Calculated properties

NiAgSn2 (P21/m) by PBEsol => mean distance between the silver site and the 9 closest atoms 2.839 Å